Computed values

Formula; Symmetry; System; Method; Remark; Result
Sb4SeS; P-3m1; -; DFT-LDA; doubtful; density of states within about 0.4 eV of the Fermi energy 0.449 states/eV per atom
YLuRu6C4; P6/mmm; -; r²SCAN; -; density of states within about 0.4 eV of the Fermi energy 0.382 states/eV per atom
HfTi4Se10; P-3m1; +1.2% (0001) biaxial strain; PBE+D3(BJ); -; "density of states within about 0.4 eV of the Fermi energy 0.294 states/eV per atom; elastic strain energy 2.343 meV atom⁻¹; mean in-plane normal stress in the tension-positive convention 1.573 GPa"
Li3Ti8O16; P-4m2; under uniaxial strain of -1.5% in the [001] direction; GFN1-xTB (tight binding); -; "density of states within about 0.4 eV of the Fermi energy 0.436 states/eV per atom; elastic strain energy 0.573 meV atom⁻¹; applied uniaxial stress (σ > 0 for tension) -1.397 GPa"
Cr2Zr2C3Si; P3m1; lattice fixed to that of Cr2Nb2C3Si; DFT-LDA; -; "density of states within about 0.4 eV of the Fermi energy 0.632 states/eV per atom; spin polarization ratio near the Fermi energy 4.93 %; maximum local spin moment 0.244 Bohr magnetons"
VTaSe4; P-6m2; FM ordering; GGA-PBE; -; "density of states within about 0.4 eV of the Fermi energy 0.529 states/eV per atom; spin polarization ratio near the Fermi energy -11.89 %; maximum local spin moment 0.889 Bohr magnetons"
Hf3V2S10; P-3m1; -; DFT-LDA; -; "density of states within about 0.4 eV of the Fermi energy 0.370 states/eV per atom; spin polarization ratio near the Fermi energy 64.01 %; maximum local spin moment 1.086 Bohr magnetons"
SbB2N3; P3m1; -; DFT-LDA; -; density of states within about 0.4 eV of the Fermi energy 0.107 states/eV per atom
HfTaMoC3; C2/c; -; GGA-PBE; -; density of states within about 0.4 eV of the Fermi energy 0.397 states/eV per atom
Co3Ni2Si10; R-3m; under uniaxial strain of -3% in the [1-100] direction; GGA-PBEsol; -; "density of states within about 0.4 eV of the Fermi energy 0.231 states/eV per atom; elastic strain energy 7.776 meV atom⁻¹; applied uniaxial stress (σ > 0 for tension) -6.685 GPa"
VSi5C6; P3m1; spin polarisation off; GGA-PBE; -; density of states within about 0.4 eV of the Fermi energy 0.181 states/eV per atom
Sn3GePb3; Cm; -; GGA-PBEsol; -; density of states within about 0.4 eV of the Fermi energy 0.192 states/eV per atom
Ga2InB3Sb6; P3m1; -; DFT-LDA; -; density of states within about 0.4 eV of the Fermi energy 0.427 states/eV per atom
Sn3C2Ge; P3m1; under biaxial strain of -3.6% in the (0001) plane, other dimensions fixed; revTPSS; -; density of states within about 0.4 eV of the Fermi energy 0.249 states/eV per atom
Te2MoO9; P4/mmm; lattice fixed to that of W2MoO9; r²SCAN; -; density of states within about 0.4 eV of the Fermi energy 0.128 states/eV per atom
NbW3S8; Imm2; -2% (010) biaxial strain; GFN1-xTB (tight binding); -; "density of states within about 0.4 eV of the Fermi energy 0.360 states/eV per atom; elastic strain energy 9.075 meV atom⁻¹; mean in-plane normal stress in the tension-positive convention -4.563 GPa"
Al3V3N8; P-6; -; r²SCAN; doubtful; density of states within about 0.4 eV of the Fermi energy 0.152 states/eV per atom
GeCSe4; C2/m; lattice fixed to that of SnCSe4; WC; -; density of states within about 0.4 eV of the Fermi energy 0.391 states/eV per atom
In4Al2N5Sb; Cm; -; optB88-vdW; -; density of states within about 0.4 eV of the Fermi energy 0.228 states/eV per atom
MnWP2; P-6m2; 3 GPa; SCAN; -; "density of states within about 0.4 eV of the Fermi energy 0.386 states/eV per atom; maximum local spin moment 2.228 Bohr magnetons"
CdFeSeTe; Pmmm; lattice fixed to that of CdFeSTe; GGA-PBE; -; "density of states within about 0.4 eV of the Fermi energy 0.918 states/eV per atom; maximum local spin moment 2.951 Bohr magnetons"
Ta10Ge3Si3; Fmm2; under uniaxial strain of +1.6% in the [100] direction; GGA-PBEsol; -; density of states within about 0.4 eV of the Fermi energy 0.381 states/eV per atom
CoZn5O6; Cm; -; GGA-PBE; "not the ground state; doubtful"; "density of states within about 0.4 eV of the Fermi energy 0.098 states/eV per atom; spin polarization ratio near the Fermi energy -82.05 %"
CoPtSi4; I41/amd; -; GGA-PBE; -; density of states within about 0.4 eV of the Fermi energy 0.207 states/eV per atom
SrCa3Si8; C222; under uniaxial strain of -3.6% in the [010] direction; PBE+D3(BJ); -; density of states within about 0.4 eV of the Fermi energy 0.302 states/eV per atom
RuIr2NbO8; Cmmm; -; DFT-LDA; -; density of states within about 0.4 eV of the Fermi energy 0.402 states/eV per atom
HfCo6Ge3Si3; P-6m2; -; GGA-PBEsol; -; density of states within about 0.4 eV of the Fermi energy 0.672 states/eV per atom
CrWVO6; P-421m; +2.4% (001) biaxial strain; GGA-PBEsol; -; "density of states within about 0.4 eV of the Fermi energy 0.372 states/eV per atom; spin polarization ratio near the Fermi energy 36.66 %; maximum local spin moment 2.708 Bohr magnetons; elastic strain energy 13.88 meV atom⁻¹; mean in-plane normal stress in the tension-positive convention 9.160 GPa"
NiCu3Al8; C2; -; GGA-PBEsol; -; density of states within about 0.4 eV of the Fermi energy 0.370 states/eV per atom
Sn4S3Se3Te2; Pm; -; PBE+D3(BJ); -; density of states within about 0.4 eV of the Fermi energy 0.213 states/eV per atom
NiGe2; Cmce; -2% (001) biaxial strain; r²SCAN; -; "density of states within about 0.4 eV of the Fermi energy 0.341 states/eV per atom; mean in-plane normal stress in the tension-positive convention -4.949 GPa"
PdNi5Al6; C2/m; -1.5% biaxial strain in the (010) plane; DFT-LDA; -; density of states within about 0.4 eV of the Fermi energy 0.404 states/eV per atom